DFT results

Q: What does ωB97M-V/SMD//B3LYP-D4 with no outer waters give for aqueous-phase [La(C6H4O2)2(H2O)5]− (distorted capped square antiprismatic, singlet, ligand bound by 4 phenolic O; ligand, in any protonation state: catecholate)?
A: The lowest Wiberg bond order from La to the ligand's phenolic O is 0.31, the highest Wiberg bond order from La to the ligand's phenolic O is 0.38, the lowest Wiberg bond order from La to water is 0.17 and the highest Wiberg bond order from La to water is 0.21.